HSE06 on r2SCAN geometries predicts that a Zn atom (bonded to 4 O at 1.90 to 2.05 Å) in amorphous InGaZnO4 of low density (5.24 g/cm³) (defect-free, quenched sample 1) (remark: such values missed their lab check; a learned potential made the glass) has a C_Q (e²qQ/h) of ⁶⁷Zn of 25.8 MHz.